- Au3Li (Pm-3m, cubic), at the lattice parameters of Au3Cu: MACE-MPA-0 (machine-learned potential) lowest optical phonon at the zone centre (negative if imaginary) 77.16 cm⁻¹
- MnFe2Pb3 (Cmmm, orthorhombic): vdW-DF-cx (remark: doubtful: it includes the strain energy of another functional's geometry) energy of formation 0.4 eV per atom
- Na2TeO3 (disodium tellurite) (P321, trigonal): r2SCAN energy of formation -1.6 eV per atom [experiment: Na2TeO3 (P21/c): formation enthalpy -1.733 eV/atom]
- NaSrSCl (R3m, rhombohedral): r2SCAN energy of formation -2.2 eV per atom
- MgTiAuZn (F-43m): PBEsol+SOC density of states within about 0.2 eV of the Fermi level 0.521 states/eV per atom, mean Fermi velocity 3.868 10⁵ m/s, shear modulus (Hill average) 46.78 GPa, Young's modulus (Hill average) 123.5 GPa, elastic constant C11 140.1 GPa, elastic constant C12 101.0 GPa
- AlIn3AsSb3 (Pmm2): r2SCAN volume 32 Å³ per atom
- HfZr3Ta2Nb2Ge4 (C2, monoclinic): SevenNet-l3i5 (machine-learned potential) energy of formation -0.6 eV per atom
- WVS2Se2 (P3m1, trigonal): rVV10 bulk modulus 52 GPa
- Mg2Zn2S3Te (Cmmm, orthorhombic): PBEsol density of states within about 0.2 eV of the Fermi level 0.111 states/eV per atom, shear modulus (Hill average) 42.90 GPa, Young's modulus (Hill average) 108.4 GPa, Poisson's ratio (Hill average) 0.263, longitudinal speed of sound in a polycrystal 5.433 km/s, transverse speed of sound in a polycrystal 3.079 km/s
- HfTiSi2S8 (I-4m2), -1.5% uniaxial strain along [100]: PBEsol energy relative to the unstrained cell 1.992 meV/atom, uniaxial stress, positive in tension -2.208 GPa
- Y2O2BrI (P4mm, tetragonal): rVV10 computed band gap 3.3 eV
- NaAgF6 (R-3, rhombohedral): PBEsol volume 15 Å³ per atom
- KRb3Pd2H4 (Amm2, orthorhombic), -1.6% axial strain in the [010] direction: MACE-MPA-0 (machine-learned potential) lowest optical phonon at the zone centre (negative if imaginary) 42.55 cm⁻¹
- A15 Ta3Pt: r2SCAN volume 17 Å³ per atom
- Ag2HfSe3 (Imm2, orthorhombic): rev-vdW-DF2 elastic Debye temperature 116.5 K
- PtSn3S7Se (R3m): PBEsol bulk modulus 42 GPa
- Ac4AsPH4Br2 (C2/m, monoclinic): PET-MAD-S 1.6 (machine-learned potential) shear modulus (Hill average) 34.35 GPa, Young's modulus (Hill average) 81.43 GPa, highest zone-centre vibration of the computed cell 959.0 cm⁻¹, energy of mixing from Ac2PH2Br and Ac2AsH2Br in the P-3m1 structure 1.530 meV/atom, Poisson's ratio (Hill average) 0.185, longitudinal speed of sound in a polycrystal 3.518 km/s
- CaCdCu4O6 (Pmm2): HISS computed band gap 0.0 eV
- MgAgSe2O6 (C2/m), +2.4% uniaxial strain along [100]: SevenNet-l3i5 (machine-learned potential) volume 16 Å³ per atom
- YGaOSe2 (P4/nmm, tetragonal): PBEsol computed band gap 0.7 eV
- HfPt3S8 (P-3m1, trigonal), at the lattice parameters of TiPt3S8: rVV10 lowest optical phonon at the zone centre (negative if imaginary) 24.76 cm⁻¹
- VTi2Se6 (R-3), on the lattice of SnTi2Se6: PBEsol density of states within about 0.2 eV of the Fermi level 0.603 states/eV per atom, spin polarisation near the Fermi level 74.62 %, largest spin moment on one atom 1.714 μB
- C11b Cr2Al, +1.6% equibiaxial strain in (110), other strain components zero: HSE06 computed band gap 0.0 eV
- RbKNaTiOF5 (Imm2, orthorhombic): WC (remark: doubtful: it includes the strain energy of another functional's geometry) energy of formation -3.0 eV per atom
- CsTaAs2 (I-42d): HSEsol volume 37 Å³ per atom
- W3V (Fm-3m): r2SCAN volume 15 Å³ per atom
- In7Pb2 (P-31m): OFR2 density of states within about 0.4 eV of the Fermi level 0.455 states/eV per atom
- BaAg2S2 (I4/mmm, tetragonal): PBEsol (remark: doubtful) static permittivity 33
- B5P2AsBiSb (P1, triclinic): AFQMC cohesive energy 4.500 eV/atom
- ordered MgS0.5Te0.5 (P3m1, trigonal), ε_biax = +2.25% in the (0001) plane: r2SCAN strain normal to the (0001) plane -1.938 %
- SnHf2SiO8 (Immm, orthorhombic): DSH computed band gap 5.0 eV
- Na2AgBr3 (I4/mmm, tetragonal): r2SCAN+D3(BJ)-ATM mean electronic relative permittivity 3.458, long-wavelength refractive index (mean over directions) 1.859, birefringence (extraordinary less ordinary index) -0.043